Within a mean-field microkinetic model on optB88-vdW//rev-vdW-DF2 (worse than guessing on published processes), two-step (AB) thermal ALD of W on single-crystal W(110), A = WO2Cl2, B = NH3 (doses: 10 Pa for 2 s then 100 Pa for 10 s, with 5 s purges) (remark: this model missed its lab check; saturation is unsure, as dense layers rebuild the surface; no growth of W, with solid W17O47 favoured; that may be false, as this functional puts deposition too far uphill) is found to have a net W GPC at 400 °C of 0.00 atoms/nm².